Calculated properties

According to BEEF-vdW, the point defect Ga_Ge in cubic V6AlGe (space group Pm-3, #200) (on 1 of 4 sublattice sites) (remark: doubtful: it includes the strain energy of another functional's geometry) has a substitution energy E_sub of 0.61 eV.